First-principles data

NaIrTe2 in R3m was studied in PET-MAD-S 1.6 (machine-learned potential), where its atomic volume equals 25.6 Å^3/atom.

intermetallic VMnAl2 in F-43m was studied in HSE, where its lowest zone-centre optic mode frequency (negative when imaginary) equals 178.6 cm⁻¹.

C11b Cr2Al in I4/mmm (+0.8% biaxial strain in the (110) plane) was studied in r²SCAN, where its perpendicular strain ε⊥ along the (110) normal equals -0.490 %.

gold vanadium selenide (Au3VSe4) in P-43m was studied in r²SCAN, where its lowest zone-centre optic mode frequency (negative when imaginary) equals 25.38 cm⁻¹.

Within DFT-LDA, scandium zinc oxide (Sc3ZnO) in Pm-3m (remark: without LO-TO splitting) is found to have a top zone-centre optical mode of 549 cm⁻¹.

YScAlN3 in P3m1 was studied in rev-vdW-DF2, where its hole effective mass (harmonic mean over directions) equals 0.433 m_0.

Within vdW-DF3-opt2, intermetallic YHgGa2Al in F222 is found to have an atomic volume of 20.0 Å^3/atom.

Al3B4N7 in R3m was studied in PBEsol+D3(BJ), where its hole effective mass (harmonic mean over directions) equals 0.904 m_0.

Within HSE, fluorite-type NiSi2 (strained +6.75% in shear between [110] and [001]) is found to have a lowest zone-centre optic mode frequency (negative when imaginary) of 279.9 cm⁻¹.

Within vdW-DF2, Ag2NiGeS4 in I-4 is found to have an enthalpy of formation of -0.38 eV per atom.

CsHS in P21/m was studied in r²SCAN, where its atomic volume equals 31.1 Å^3/atom.

intermetallic Ta3Nb2Bi in Cmmm was studied in r2SCAN+D3(BJ)-ATM, where its N(E) within ~0.4 eV of EF equals 0.664 states/eV per atom and its formation energy referenced to the Cmmm phases of Nb5Bi and Ta5Bi equals 15.58 meV/atom.

Mg2Zn3Te5 in I-4m2 was studied in MACE-MPA-0 (machine-learned potential), where its atomic volume equals 31.7 Å^3/atom.

cesium thallium indium iodide (CsTlIn2I4) in P2/m (under uniaxial strain of +1% in the [010] direction, other dimensions fixed) was studied in r²SCAN, where its calculated band gap equals 2.29 eV.

Within r2SCAN-L, InHCl in I4/mmm (under 4 GPa) is found to have an atomic volume of 19.9 Å^3/atom.

Within DFT-LDA, ZnAt2 in P-3m1 is found to have an effective mass of electrons of 0.30 m_0.

intermetallic MoCu in Pmma was studied in r2SCAN+SOC, where its N(E) within ~0.2 eV of EF equals 0.673 states/eV per atom and its ⟨vF⟩ equals 4.063 10⁵ m/s.

Within r²SCAN, AgS2 in Cc is found to have an enthalpy of formation of -0.03 eV per atom.

titanium tin indium oxide (Ti5SnIn2O2) in I4/mmm was studied in r²SCAN, where its enthalpy of formation equals -1.06 eV per atom.

Within PET-OMAD-S (machine-learned potential), intermetallic Mg3Hf2Zr4In3 in P-1 is found to have an enthalpy of formation of -0.18 eV per atom.

intermetallic Cr2Ni3AuPd2 in Fmmm was studied in r²SCAN, where its N(E) within ~0.4 eV of EF equals 1.054 states/eV per atom, its spin polarization around the Fermi energy equals 79.17 %, its maximum site-projected spin moment equals 3.319 Bohr magnetons and its formation energy referenced to the P4/mmm phases of CrAu2Pd and CrNi2Pd equals 56.63 meV/atom.

Ca3CdO4 in Pm-3m was studied in MACE-MPA-0 (machine-learned potential), where its GH equals 66.54 GPa, its E_Hill equals 164.5 GPa, its highest Γ-point phonon frequency of the simulation cell equals 370.5 cm⁻¹, its formation energy referenced to the Fm-3m phases of CaO and CdO equals -18.52 meV/atom, its ν_VRH equals 0.236 and its vL (polycrystal) equals 6.604 km/s.

CsSbSTe in R3m was studied in PBEsol+D3(BJ) (remark: doubtful: it includes the strain energy of another functional's geometry), where its enthalpy of formation equals -0.65 eV per atom.

Within HISS, ZnGaAsS in R3m (on the lattice of CdGaAsS) is found to have a calculated band gap of 1.66 eV.

Within HISS, Pd2AuZn3 in P4/mmm (at 2.5 GPa) is found to have a calculated band gap of 0.00 eV.

Hg3BeSe2Te2 in Pmm2 was studied in PET-OMat-S (machine-learned potential), where its GH equals 16.37 GPa, its E_Hill equals 43.36 GPa, its ν_VRH equals 0.325, its vL (polycrystal) equals 2.972 km/s, its vt (polycrystal) equals 1.514 km/s and its Debye temperature derived from elastic moduli equals 163.0 K.

AgGaTe2O8 in C2/m (at the lattice parameters of AgInTe2O8) was studied in GGA-PBEsol, where its lowest zone-centre optic mode frequency (negative when imaginary) equals 37.42 cm⁻¹.

Ga4C2SSe in I-4 (on the lattice of Al4C2SSe) was studied in HSE, where its calculated band gap equals 2.19 eV.

ScTiCu4ZnAl in P4/mmm was studied in r²SCAN, where its atomic volume equals 13.8 Å^3/atom.

intermetallic TaNb6Pd in Pm-3 was studied in optB88-vdW, where its calculated band gap equals 0.00 eV.

Within DFT-LDA, Mg2BrI3 in Pm (-3% [010] uniaxial strain) is found to have a lowest zone-centre optic mode frequency (negative when imaginary) of 63.40 cm⁻¹.

intermetallic PtNiCu2 in P4/mmm was studied in PET-OMat-S (machine-learned potential), where its lowest zone-centre optic mode frequency (negative when imaginary) equals 131.8 cm⁻¹.